Simulation summary

Q: What does DFT-r2SCAN give for KCa5Mg5AlSi12O36 in C2?
A: The density ρ is 3.30 g/cm^3, the ΔE vs. competing phases is 18 meV/atom and the E_coh per atom is 6.18 eV atom⁻¹.